glassy tin-antimony-tellurium (5 at.% Sn, 12 at.% Sb and 83 at.% Te) by r2SCAN+rVV10 (remark: a learned potential made the glass) -> ρ 5.886 g/cm3, tensile modulus 20.5 GPa, average atomic coordination 2.62, average nearest-neighbor bond length 2.913 Å, formation energy 0.0554 eV atom⁻¹
glassy germanium-arsenic-tellurium-selenium (18 at.% Ge, 27 at.% As, 26.9 at.% Te and 28.1 at.% Se) by HSE06 hybrid DFT (remark: a learned potential made the glass) -> calculated band gap Eg excluding band-tail states 1.67 eV
glassy Si23.1Al14.8O49.7N12.4 by r2SCAN meta-GGA (remark: a learned potential made the glass) -> dielectric constant κ (static) 6.11
glassy B-Si-Ca-O (cation ratio B:Si:Ca = 45:30:25) by r2SCAN+rVV10 (remark: a learned potential made the glass) -> ρ 2.470 g/cm3, tensile modulus 59.8 GPa, average cation coordination number 4.18, average nearest-neighbor bond length 1.841 Å, formation energy -2.89 eV atom⁻¹
glassy Si-K-P-Na-O (cation ratio Si:K:P:Na = 50:30:14:6) by r2SCAN+rVV10 (remark: a learned potential made the glass) -> ρ 2.327 g/cm3, tensile modulus 38.5 GPa, average cation coordination number 4.80, average nearest-neighbor bond length 2.147 Å, formation energy -2.73 eV atom⁻¹
glassy GeS4 by a learned potential -> ρ 2.258 g/cm3, total atom concentration 33.85 atoms/nm³, average coordination number Z 2.404
amorphous Ti74Nb20Ta6 oxide by r2SCAN with HSE06's shift (remark: a learned potential made the glass) -> calculated band gap energy by the Tauc method 4.02 eV, refractive index (633 nm) 2.395
glassy Al20.2Si20.2O36.9N22.6 by r2SCAN with HSE06's shift (remark: a learned potential made the glass) -> calculated band gap energy by the Tauc method 5.01 eV, refractive index (633 nm) 1.776
amorphous C at 3.254 g/cm³ by r2SCAN+rVV10 (remark: a learned potential made the glass) -> tensile modulus 836 GPa, average atomic coordination 3.84, average nearest-neighbor bond length 1.533 Å, formation energy 0.583 eV atom⁻¹, hydrostatic stress (compression positive) 8.3 GPa
amorphous Zn45Si30W20Ga5 oxide by r2SCAN meta-GGA (remark: a learned potential made the glass) -> dielectric constant κ (static) 8.62
amorphous As31Se69 by r2SCAN+rVV10 (remark: a learned potential made the glass) -> ρ 4.392 g/cm3, tensile modulus 14.9 GPa, average atomic coordination 2.32, average nearest-neighbor bond length 2.414 Å, formation energy -0.00563 eV atom⁻¹
amorphous Si67Zr17Y16 oxide by r2SCAN with HSE06's shift (remark: a learned potential made the glass) -> calculated band gap energy by the Tauc method 5.73 eV, refractive index (633 nm) 1.694
glassy germanium-antimony-tellurium-sulfur (6 at.% Ge, 32 at.% Sb, 12 at.% Te and 50 at.% S) by r2SCAN meta-GGA (remark: a learned potential made the glass) -> dielectric constant κ (static) 18.5
amorphous Si72Al22Zr6 oxynitride with 69% N by r2SCAN+rVV10 (remark: a learned potential made the glass) -> ρ 3.143 g/cm3, tensile modulus 203 GPa, average cation coordination number 4.17, average nearest-neighbor bond length 1.785 Å, formation energy -1.70 eV atom⁻¹
melt-quenched amorphous nickel-molybdenum-boron (56 at.% Ni, 21 at.% Mo and 23 at.% B) by r2SCAN meta-GGA (remark: a learned potential made the glass) -> ρ 8.735 g/cm3, average atomic coordination 11.8, average nearest-neighbor bond length 2.449 Å, formation energy -0.0573 eV atom⁻¹
glassy Ta-Si-Al-O (cation ratio Ta:Si:Al = 45:33:22) by HSE06 hybrid DFT (remark: a learned potential made the glass) -> calculated bandgap with tail states 4.90 eV